First-principles data

compound & symmetry & case & theory & surface energy per unit area [J/m2] \\
\hline
barium strontium oxide BaSrO$_2$ & R$\bar{3}$m, rhombohedral & (10$\bar{1}$7)-oriented surface & DFT-r2SCAN & 0.7 \\